Computed values

crystal	symmetry	system	theory	result	lab value
Fe3RuS8	P2/m, #10	-	r²SCAN+rVV10	net magnetic moment 0.0 μB per atom	-
NbSI3	C2	-	r²SCAN+rVV10	volume 35 Å³ per atom	-
Rb4BeP2	R-3m	-	r²SCAN+rVV10	volume 35 Å³ per atom	-
Ba2NiO4	I4/mmm, #139	-	r2SCAN	bulk modulus 97 GPa	-
BaTa8O12	R-3, #148	-	r2SCAN	density 11.16 g/cm³; energy above competing phases 146 meV/atom; cohesive energy 7.29 eV/atom; states at Fermi level 0.32 per eV per atom	-
KAuO2(010) slab	Cmce, #64	-	r2SCAN	surface energy 0.5 J/m²	-
Fe2CoAs2P4(20-3) slab	P-1, #2	ISPIN = 1	r2SCAN	surface energy 1.4 J/m²	-
Rb4Hg3Zn3Ge2Se12	C2/c, #15	-	r2SCAN	shear modulus 12 GPa; Young's modulus 32 GPa	-
alpha-cristobalite SiO2(101) slab	-	-	r2SCAN	surface energy 0.9 J/m²	SiO2 (amorphous): mean surface energy = 0.27 J/m² (surface enthalpy)
ScHfOsIr	F-43m, #216	-	r2SCAN	phonon-limited resistivity at 300 K along the best direction in r2SCAN 11.32 μΩ cm; ratio of the highest to the lowest resistivity by direction in r2SCAN 1.00; phonon-limited resistivity at 77 K by Ziman's formula in r2SCAN 1.66 μΩ cm; rise of the phonon-limited resistivity with temperature at 300 K in r2SCAN 0.367 % per K; Drude lifetime of the electrons at 300 K 82.7 fs; plasma energy in r2SCAN 2.29 eV	-
SrLaRh2O6	Pmn21, #31	-	r2SCAN	density 7.12 g/cm³; energy above competing phases 2 meV/atom; cohesive energy 5.49 eV/atom; states at Fermi level 0.39 per eV per atom	-
MnAlF6	P-1	temperature: 300	Boltzmann equation in PET-OMat, on a structure that the potential relaxed and DFT didn't	mean lattice thermal conductivity at 300 K by the Boltzmann equation in a learned potential 6.18 W/(m K); lattice thermal conductivity in its best direction at 300 K by the Boltzmann equation in a learned potential 8.07 W/(m K); lattice thermal conductivity in its worst direction at 300 K by the Boltzmann equation in a learned potential 4.32 W/(m K); ratio of the best direction's lattice thermal conductivity to the worst's at 300 K by the Boltzmann equation in a learned potential 1.87; mean lattice thermal conductivity with one isotope of each element at 300 K by the Boltzmann equation in a learned potential 6.18 W/(m K); mean width of the phonons, as a share of their frequency, at 300 K by the Boltzmann equation in a learned potential 2.49 %	-
CaBi2O4	C2/c, #15	-	r²SCANh	theoretical band gap 3.7 eV	-
Sc2Al5Si(111) slab	P4/mmm, #123	-	PBEsol	surface energy 1.3 J/m²	-
Li4Al3Te6I	R3, #146	temperature: 300	HSE06	lattice thermal conductivity in its best direction at 300 K by the Boltzmann equation in HSE06 4.41 W/(m K); mean lattice thermal conductivity with one isotope of each element at 300 K by the Boltzmann equation in HSE06 4.18 W/(m K); share of the heat-carrying phonons' scattering that is by four-phonon collisions in HSE06 at 300 K 16 %; free path beyond which half of the heat is carried at 300 K by the Boltzmann equation in HSE06 160.7 nm; lattice thermal conductivity along a at 300 K by the Boltzmann equation in HSE06 3.95 W/(m K); lattice thermal conductivity along b at 300 K by the Boltzmann equation in HSE06 3.95 W/(m K)	-
La2Ge3Te5Se5	Pmn21, #31	-	vdW-DF3-opt2	net magnetic moment 0.0 μB per atom	-
TiTaRu4AlSi	P4/mmm, #123	-	HSE06	formation energy -1.1 eV per atom	-
PbAl2Te4	I422	-	HSE06	theoretical least direct gap 1.56 eV	-
BeGeAs2	Pmc21, #26	-	HSE06	theoretical band gap 0.7 eV	-
Ni5O8	R-3m, #166	-	r²SCAN+U	density 5.25 g/cm³; energy above competing phases 59 meV/atom	-
La2Rh2O7	Fd-3m, #227	-	r2SCAN	largest atomic moment 0.54 μB; magnetisation 0.16 T; size of the spin polarisation at Fermi level 99 %; lead of parallel spins over the best other order 6 meV per magnetic atom	-
Cs4NiPdSbP3	Imm2	-	r2SCAN	net magnetic moment 0.0 μB per atom	-
Ca2Y3N4	R-3m	spin-orbit: if heavy	r2SCAN	phonon-limited resistivity at 300 K along the best direction in r2SCAN, with any correction for spin-orbit coupling 8.36 μΩ cm; ratio of the highest to the lowest resistivity by direction in r2SCAN, with any correction for spin-orbit coupling 224.96; phonon-limited resistivity at 77 K by Ziman's formula in r2SCAN, with any correction for spin-orbit coupling 0.85 μΩ cm; rise of the phonon-limited resistivity with temperature at 300 K 0.429 % per K; Drude lifetime of the electrons at 300 K in r2SCAN, with any correction for spin-orbit coupling 108.8 fs; plasma energy in r2SCAN, with any correction for spin-orbit coupling 1.90 eV	-
SrLaNiO4	I4mm	-	r²SCANh	density 6.44 g/cm³; energy above competing phases 16 meV/atom	-